Crystal  Symmetry  Case  Method  Remark  Result
GaFe8Hf3  Cm  neutral antisite Fe on the Hf sublattice (Fe_Hf) (next to 12 Fe, 3 Ga and 1 Hf), 36-atom cell  vdW-DF2  -  density of states within about 0.4 eV of the Fermi level 0.983 states/eV per atom; spin polarisation near the Fermi level -9.67 %; net spin moment of the cell 37.11 μB; largest spin moment on one atom 2.589 μB
Ga5Rh6Sc  C2/m  -  TM  -  density of states within about 0.4 eV of the Fermi level 0.373 states/eV per atom
B1 InN  -  Bi dopant on an In site (Bi_In), 1 in 16  DFT (PBEsol)  -  density of states within about 0.4 eV of the Fermi level 0.045 states/eV per atom
B2 InRh  -  Mn dopant on a Rh site (Mn_Rh), 1 in 16  vdW-DF  -  density of states within about 0.4 eV of the Fermi level 0.476 states/eV per atom
LaPdTl  P31m  Ge substituting for Tl, 1 in 9  r2SCAN+rVV10  -  density of states within about 0.4 eV of the Fermi level 0.570 states/eV per atom
Al3Co  P-3m1  neutral Al vacancy (V_Al) (3-fold site), 36-atom cell  DFT (PBEsol)  -  density of states within about 0.4 eV of the Fermi level 0.605 states/eV per atom; spin polarisation near the Fermi level -15.96 %; net spin moment of the cell 4.255 μB; largest spin moment on one atom 0.793 μB
MnCo2CSn  P4/mmm  -  HSE06 hybrid DFT  doubtful: the cells may be in different spin or electronic states, so their differences needn't come from the stated change  density of states within about 0.4 eV of the Fermi level 0.273 states/eV per atom; spin polarisation near the Fermi level -40.24 %; largest spin moment on one atom 3.050 μB
Sr3La3Si4  C2  neutral Sr vacancy (12-fold site), 30-atom cell  r2SCAN meta-GGA  -  density of states within about 0.4 eV of the Fermi level 0.678 states/eV per atom
GdRhSi  Pnma  -  optPBE-vdW  -  density of states within about 0.4 eV of the Fermi level 0.602 states/eV per atom; spin polarisation near the Fermi level -13.92 %; largest spin moment on one atom 6.801 μB
Hf2Si  I4/mcm  Cd substituting for Si, 25% Cd  DFT-LDA  -  density of states within about 0.4 eV of the Fermi level 0.685 states/eV per atom
SnFe2Ta  Fm-3m  neutral antisite Sn on the Ta sublattice (Sn_Ta), 32-atom cell  DFT (PBEsol)  not the ground state  density of states within about 0.4 eV of the Fermi level 0.655 states/eV per atom; spin polarisation near the Fermi level 50.70 %; net spin moment of the cell 7.042 μB; largest spin moment on one atom 0.788 μB
Rh4ScLa2Ge3  C222  Ga dopant on a Ge site (Ga_Ge) (8-fold site), 1 in 9  HSE06 hybrid DFT  -  density of states within about 0.4 eV of the Fermi level 0.447 states/eV per atom
Al2Ga2N3As  P1  neutral antisite Al on the As sublattice (Al_As) (next to 1 Al and 3 Ga), 32-atom cell  r2SCAN+SOC  -  density of states within about 0.4 eV of the Fermi level 0.104 states/eV per atom
Al2RhRu2Nb  P4mm  -  HSE06 hybrid DFT  -  density of states within about 0.4 eV of the Fermi level 0.326 states/eV per atom
V2AlC MAX phase  P63/mmc  Ir substituting for V, 1 in 16  r2SCAN meta-GGA  -  density of states within about 0.4 eV of the Fermi level 0.543 states/eV per atom
AlFeSi  I4mm  -  AM05  -  density of states within about 0.4 eV of the Fermi level 0.441 states/eV per atom; spin polarisation near the Fermi level -20.42 %; largest spin moment on one atom 0.926 μB